Calculated properties

We ran rev-vdW-DF2 on the band of the Hf-N stretch of N bonded to two C and Hf (mixed with the skeletal bend at N bonded to two C and Hf; the 3rd highest in wavenumber of 3 such; one mode per cell) at the reacting site after the step O-H* + Hf(NEtMe)4 → O-Hf(NEtMe)3* + HNEtMe on OH-terminated amorphous SiO<sub>2</sub> (4.1 OH nm⁻²) (cell area 1.5 nm²) (remark: not checked against measurements; one small patch, and a learned potential made the glass; the product may have lower forms) and found that its infrared intensity (per cell, field normal to the surface) is 0.8 km/mol. When the band of the Si-H stretch of SiH2 bonded to two O (the higher in wavenumber of 2 such; one mode per cell) at the reacting site after the step O-H* + O-SiH3* → (O)2SiH2* + H2 (earlier: SiH3(NiPr2) binds at O-H and loses NiPr2 as HNiPr2) on OH-terminated amorphous InGaZnO<sub>4</sub> (6.9 OH nm⁻²) (cell area 1.2 nm²) is calculated with PBEsol (remark: not checked against measurements; one small patch, and a learned potential made the glass; the product may have lower forms), the infrared intensity (per cell, field normal to the surface) is 91 km/mol. When the band of the antisymmetric Hf-N stretch of NH2 bonded to Hf (mixed with the rock of NH2 bonded to Hf; the lower in wavenumber of 2 such; one mode per cell) at the reacting site after the step N-H* + N-Hf(NH2)3* → (N)2Hf(NH2)2* + NH3 (earlier: HfCl4 binds at N-H and loses Cl as HCl, then NH3 replaces the grafted group's Cl with NH2, releasing HCl (three times)) on β-Si<sub>3</sub>N<sub>4</sub>(0001) with NH<sub>2</sub> and NH coverages of 6.0 and 6.0 nm⁻² (cell area 1.5 nm²) is calculated with r2SCAN+rVV10 (remark: not checked against measurements; the product may have lower forms), the infrared intensity (per cell, field normal to the surface) is 8.0 km/mol. When the band of the symmetric stretch of H bonded to B and Mo (mixed with the antisymmetric stretch of H bonded to B and Mo; the 2nd highest in wavenumber of 3 such; one mode per cell) at the reacting site after the step BH3 → BH2* + H* on bare Mo(110) (1.1 nm² cell) is calculated with r2SCAN+rVV10 (remark: not checked against measurements; the product may have lower forms), the infrared intensity (per cell, field normal to the surface) is 0.0 km/mol.